Formula, Symmetry, Theory, Elastic constant C11 [GPa], Elastic constant C12 [GPa], Elastic constant C13 [GPa], Elastic constant C33 [GPa], Elastic constant C44 [GPa]
Zr4NiCu, P4/mcc, PET-OMat-S (machine-learned potential), 142.1, 109.2, 82.86, 152.7, 31.05